With r²SCAN+rVV10, we obtain for Sc5GeTe5 (C2/m) a polarization-dependent reflectance difference (633 nm) of 4 points, an average interband ε_2 from 800 to 2500 nm of 5.1, an average 700–1350 nm optical absorption per particle volume for a small spherical nanoparticle in water of 4.1 μm² per μm³ and an average 400–700 nm optical absorption per particle volume for a small spherical nanoparticle in water of 12.5 μm² per μm³.
With r2SCAN meta-GGA, we obtain for Cu2LiGe (Fm-3m) a polarization-dependent reflectance difference (633 nm) of 0 points and an a* minus b* in the CIE L*a*b* colour space of 66.6.
Calculations on FeNi2O4 (Fd-3m) with r2SCAN meta-GGA yield a polarization-dependent reflectance difference (633 nm) of 0 points, an average interband ε_2 from 800 to 2500 nm of 6.1, an average 700–1350 nm optical absorption per particle volume for a small spherical nanoparticle in water of 8.5 μm² per μm³ and an average 400–700 nm optical absorption per particle volume for a small spherical nanoparticle in water of 9.3 μm² per μm³.
With r2SCAN meta-GGA, we obtain for Zr4MgN5 (R-3m) a polarization-dependent reflectance difference (633 nm) of 1 points, an average interband ε_2 from 800 to 2500 nm of 25.3, an average 700–1350 nm optical absorption per particle volume for a small spherical nanoparticle in water of 2.61 μm² per μm³ and an average 400–700 nm optical absorption per particle volume for a small spherical nanoparticle in water of 43.9 μm² per μm³.
Calculations on AlVNi2 (Fm-3m) with r2SCAN meta-GGA yield a polarization-dependent reflectance difference (633 nm) of 0 points, an average interband ε_2 from 800 to 2500 nm of 31.2, an average 700–1350 nm optical absorption per particle volume for a small spherical nanoparticle in water of 6.2 μm² per μm³ and an average 400–700 nm optical absorption per particle volume for a small spherical nanoparticle in water of 7.7 μm² per μm³.
With r²SCAN+rVV10, we obtain for Y4S5 (I4/m) a polarization-dependent reflectance difference (633 nm) of 16 points, an average interband ε_2 from 800 to 2500 nm of 5.4, an average 700–1350 nm optical absorption per particle volume for a small spherical nanoparticle in water of 30.2 μm² per μm³ and an average 400–700 nm optical absorption per particle volume for a small spherical nanoparticle in water of 11.1 μm² per μm³.
With r2SCAN meta-GGA, we obtain for Heusler Co2FeGe (Fm-3m) a polarization-dependent reflectance difference (633 nm) of 0 points, an average interband ε_2 from 800 to 2500 nm of 3.3, an average 700–1350 nm optical absorption per particle volume for a small spherical nanoparticle in water of 7.2 μm² per μm³ and an average 400–700 nm optical absorption per particle volume for a small spherical nanoparticle in water of 13.3 μm² per μm³.
With GGA-PBEsol, we obtain for Hf3MgN4 (Pm-3m) (wavelength: 633, thickness: 10) a polarization-dependent reflectance difference (633 nm) of 0 points, an average 400–700 nm optical absorption per particle volume for a small spherical nanoparticle in water of 34.9 μm² per μm³, an average 700–1350 nm optical absorption per particle volume for a small spherical nanoparticle in water of 10.6 μm² per μm³ and an average interband ε_2 from 800 to 2500 nm of 0.5.
Calculations on CaIrO3 (Pnma) with r2SCAN meta-GGA yield a polarization-dependent reflectance difference (633 nm) of 1 points, an average interband ε_2 from 800 to 2500 nm of 6.9, an average 700–1350 nm optical absorption per particle volume for a small spherical nanoparticle in water of 11.9 μm² per μm³ and an average 400–700 nm optical absorption per particle volume for a small spherical nanoparticle in water of 10.5 μm² per μm³.
With r2SCAN meta-GGA, we obtain for Nb2BaNaO6 (P4/mmm) a polarization-dependent reflectance difference (633 nm) of 0 points and an a* minus b* in the CIE L*a*b* colour space of 24.3.
With r2SCAN meta-GGA, we obtain for Ta4GaTe4Se4 (F-43m) a polarization-dependent reflectance difference (633 nm) of 0 points, an average interband ε_2 from 800 to 2500 nm of 4.24, an average 700–1350 nm optical absorption per particle volume for a small spherical nanoparticle in water of 3.2 μm² per μm³ and an average 400–700 nm optical absorption per particle volume for a small spherical nanoparticle in water of 6.9 μm² per μm³.
Calculations on Zr2Y3N4 (P-3m1) with r2SCAN meta-GGA yield a polarization-dependent reflectance difference (633 nm) of 4 points.